According to DFT (PBEsol), BAlAs2 (space group P-4m2) has a B_0 of 96 GPa.
According to MACE-MPA-0 (machine-learned potential), NbMoN2 (space group P-3m1) (remark: without LO-TO splitting) has a highest-frequency Γ mode without LO–TO splitting of 575 cm⁻¹.
At the DFT (PBE) level, Heusler TiAlRu2 (space group Fm-3m) (remark: without LO-TO splitting) shows a highest-frequency Γ mode without LO–TO splitting of 318 cm⁻¹.
According to vdW-DF, Mo2SSe3 (space group P3m1) has a calculated energy gap of 0.71 eV.